Calculations on the point defect Ta<sub>Al</sub> in ordered AlSb<sub>0.125</sub>As<sub>0.875</sub> (space group F-43m, No. 216) (ordered-alloy host, Wyckoff position 16e, coordinated by 4 As atoms (mean bond length 2.48 Å)) with r2SCAN yield a Bader charge on Ta for defect charge state q = +2 of 1.61 e, a Bader charge on Ta for defect charge state q = +1 of 1.48 e and a Bader charge on Ta for defect charge state q = 0 of 1.30 e.
With r2SCAN+rVV10, we obtain for Ta on Pb's site in galena (PbS) (space group Fm-3m) a Bader charge on Ta for defect charge state q = +3 of 2.21 e.